Calculated properties

compound & space group & theory & enthalpy of formation [eV per atom] \\
\hline
GaLiO$_{8}$W$_{2}$ & P2/c, No. 13 & r2SCAN & -2.31 \\